Simulation summary

PBEsol run on orthorhombic Mg₅AgZn₂ [Fmmm], neutral vacancy on the Ag sublattice, 32-atom cell, from the pure elements finished: E_form = 1.12 eV